PBEsol gives ScHfGe4 (scandium hafnium germanide) in Amm2, #38 an electrical resistivity due to phonon scattering at room temperature along the least resistive direction, with spin-orbit interaction of 11.85 μΩ-cm, a ratio of the largest to the smallest principal resistivity with spin-orbit coupling (SOC) of 2.77, a Ziman resistivity ρ_e-ph at T = 77 K with spin-orbit coupling (SOC) of 2.42 μΩ-cm, a phonon-limited TCR at room temperature with SOC of 0.368 % per K, a Drude scattering time τ at room temperature (with SOC) of 14.8 fs and a Drude plasma frequency ω_p from PBEsol with SOC of 4.41 eV. PBEsol predicts that Sc2TaC2 (scandium tantalum carbide) in P-3m1, #164 has an electrical resistivity due to phonon scattering at room temperature along the least resistive direction, with spin-orbit interaction of 11.61 μΩ-cm, a ratio of the largest to the smallest principal resistivity with spin-orbit coupling (SOC) of 4.75, a Ziman resistivity ρ_e-ph at T = 77 K with spin-orbit coupling (SOC) of 1.39 μΩ-cm, a phonon-limited TCR at room temperature with SOC of 0.462 % per K, a Drude scattering time τ at room temperature (with SOC) of 19.8 fs and a Drude plasma frequency ω_p from PBEsol with SOC of 3.95 eV. PBEsol predicts that PtAg3 intermetallic in Pm-3m, #221 has an electrical resistivity due to phonon scattering at room temperature along the least resistive direction, with spin-orbit interaction of 3.25 μΩ-cm, a ratio of the largest to the smallest principal resistivity with spin-orbit coupling (SOC) of 1.00, a Ziman resistivity ρ_e-ph at T = 77 K with spin-orbit coupling (SOC) of 0.61 μΩ-cm, a phonon-limited TCR at room temperature with SOC of 0.350 % per K, a Drude scattering time τ at room temperature (with SOC) of 33.9 fs and a Drude plasma frequency ω_p from PBEsol with SOC of 6.67 eV.